We ran r2SCAN+SOC on the (11-20) surface of BaCoF6 (R-3m) (3.6 Å film) and found that its surface energy per unit area is 0.32 J m⁻². We ran r2SCAN+D3(BJ) on Zr$_{5}$In(0 1 0) surface (Cmmm) (20.4-Å-thick slab) (remark: doubtful: it includes the strain energy of another functional's geometry) and found that its surface energy per unit area is 2.06 J m⁻². When ZrInSeS(11$\bar{2}$0) surface (R3m) (3.6-Å-thick slab) is calculated with PET-OMat-S (machine-learned potential), the surface energy per unit area is 0.40 J m⁻². When Pb$_{8}$Te(0 0 1) surface (I4/mmm) (10.0-Å-thick slab) is calculated with optPBE-vdW (remark: doubtful: it includes the strain energy of another functional's geometry), the surface energy per unit area is 0.39 J m⁻². We ran PBEsol on Pb$_{4}$SnSe$_{2}$Te$_{3}$(0 1 0) surface (Imm2) (9.5-Å-thick slab) and found that its surface energy per unit area is 0.24 J m⁻². We ran HSE12 on Sr$_{2}$PtZn(0 1 0) surface (P2$_{1}$/m) (8.8-Å-thick slab) (remark: doubtful: it includes the strain energy of another functional's geometry) and found that its surface energy per unit area is 0.59 J m⁻². We ran r²SCAN on BaCaLa(1 0 0) surface (P4/nmm) (7.8-Å-thick slab) and found that its surface energy per unit area is 0.54 J m⁻². When Sr$_{2}$Cu$_{3}$O$_{5}$(1 0 0) surface (Cmmm) (5.8-Å-thick slab) is calculated with PBEsol, the surface energy per unit area is 0.97 J m⁻².